DFT results

BiNi2O4 (Fd-3m, No. 227) by r2SCAN meta-GGA -> saturation magnetisation μ_0M_s 0.43 T, spin polarisation at the Fermi level 21 %
Nb3S4 (P63/m) by r2SCAN meta-GGA -> mean coefficient of linear thermal expansion at 100 K 4.2 ppm/°C, mean coefficient of linear thermal expansion at 200 K 7.1 ppm/°C, mean coefficient of linear thermal expansion at 300 K 8.2 ppm/°C, mean coefficient of linear thermal expansion at 400 K 8.6 ppm/°C, mean coefficient of linear thermal expansion at 500 K 8.9 ppm/°C, mean coefficient of linear thermal expansion at 700 K 9.2 ppm/°C
BaPt(BO3)2 (R-3), at 300 K by r2SCAN meta-GGA -> lattice thermal conductivity κL in the a direction 8.7 W m-1 K-1, lattice contribution to the b-axis thermal conductivity 8.7 W m-1 K-1, κL,c 4.7 W m-1 K-1
Bi13O20 (I23, No. 197) by r²SCAN and HSE06 -> highest longitudinal piezoelectric constant e 0.95 C/m², maximum longitudinal piezoelectric coefficient d33* 18.5 pC/N, largest shear piezoelectric strain coefficient 32.1 pC/N, absolute value of the hydrostatic piezoelectric charge coefficient 0.0 pC/N, maximum longitudinal piezoelectric voltage coefficient 33.6 mV m/N, highest thickness coupling coefficient k_t² 1.8 %
YNi3 (R-3m) by r2SCAN meta-GGA -> Y root mean square displacement (1D RMSD) at 0 K 0.039 angstrom, Ni root mean square displacement (1D RMSD) at 0 K 0.042 angstrom
PrCoSi (P4/nmm) by r²SCAN+rVV10 -> formation energy per atom -0.64 eV atom⁻¹
ErCoC2 (Amm2, No. 38) by r2SCAN meta-GGA -> plasma frequency along the a axis 2.5 eV, plasma energy ħω_p in the b direction 2.0 eV, c-axis plasma frequency 2.1 eV
Ti4N3 (R-3m, No. 166) by r2SCAN meta-GGA -> superconducting gap parameter Δ 0.41 meV, relative width of the superconducting gap distribution 52 %, London magnetic penetration depth 67 nm, coherence length ξ 120 nm, phonon-enhanced Sommerfeld coefficient 11 mJ/(K² mol of formula units), D(EF) including both spins 0.45 per eV per atom
YMg2Ni9 (R-3m, No. 166) by r2SCAN meta-GGA -> Y root mean square displacement (1D RMSD) at 298 K 0.078 angstrom, Mg root mean square displacement (1D RMSD) at 298 K 0.086 angstrom, Ni root mean square displacement (1D RMSD) at 298 K 0.074 angstrom
Cu2CdSiSe2S2 (C2, No. 5), hole carriers by HSE06+SOC -> (PF/τ)_max (300 K) 19 ×10¹⁰ W/(m K² s), (PF/τ)_max (600 K) 55 ×10¹⁰ W/(m K² s), (PF/τ)_max (900 K) 83 ×10¹⁰ W/(m K² s)
Ba2ScGaO5 (Imma, No. 74), hole carriers by r²SCAN+SOC -> 600 K Seebeck coefficient when doped to 1e+18 carriers per cubic centimeter 699 μV K⁻¹, 600 K Seebeck coefficient when doped to 1e+19 carriers per cubic centimeter 501 μV K⁻¹, 600 K Seebeck coefficient when doped to 1e+20 carriers per cubic centimeter 306 μV K⁻¹, 600 K Seebeck coefficient when doped to 1e+21 carriers per cubic centimeter 135 μV K⁻¹
BaMg(SO4)2 (R-3, No. 148), hole carriers by r²SCAN+SOC (remark: The holes are so heavy that they may hop rather than move in bands, which the calculation assumes) -> 300 K Seebeck coefficient when doped to 1e+18 carriers per cubic centimeter 735 μV K⁻¹, 300 K Seebeck coefficient when doped to 1e+19 carriers per cubic centimeter 537 μV K⁻¹, 300 K Seebeck coefficient when doped to 1e+20 carriers per cubic centimeter 342 μV K⁻¹, 300 K Seebeck coefficient when doped to 1e+21 carriers per cubic centimeter 162 μV K⁻¹
chiolite Na5Al3F14 by r2SCAN meta-GGA (remark: has imaginary modes; without LO-TO splitting) -> top zone-centre optical mode 717 cm-1
Li(NH3)B3H8 (Cc, No. 9) by r2SCAN meta-GGA (remark: signs depend on the cell's orientation) -> SHG coefficient d31 0.22 pm/V, SHG coefficient d32 0.11 pm/V, SHG coefficient d11 -0.10 pm/V, SHG coefficient d33 0.10 pm/V, SHG coefficient d12 -0.07 pm/V, SHG coefficient d13 -0.04 pm/V
BaTiN2 (P4/nmm, No. 129) by r2SCAN meta-GGA -> upper limit of the phonon spectrum 820 cm-1, ωLO,max at Γ 820 cm-1, arithmetic mean of the phonon frequencies 326 cm-1, Debye temperature from the mean phonon frequency 626 K, largest phonon band gap 49 cm-1, E_ZPE 60.6 meV atom⁻¹
Ba2InAlSe5 (Cmc2_1, No. 36), temperature: 300 K by r²SCAN+rVV10 -> median MFP of heat-carrying phonons 8.9 nm, median vg (heat carriers) 1.6 km/s, median relaxation time of heat-carrying phonons 5.3 ps